Calculated properties

With r²SCAN on HSE06 geometries, we obtain for the germanium-yttrium pair (GeZr–YZr) in monoclinic zirconium oxide (P2₁/c) (charge 0, spin 1/2, about C1 symmetry, nucleus: Zr with 7 O at 2.07 to 2.21 Å, 2.18 Å from the atom with the most spin) (remark: a lower, rearranged state exists; the isotropic part is numerically unsure by about 3 MHz; the isotropic part lacks core polarization; in a test radical the isotropic part was over 25% off the all-electron value) a ⁹¹Zr Fermi contact term A_iso of 5.88 MHz.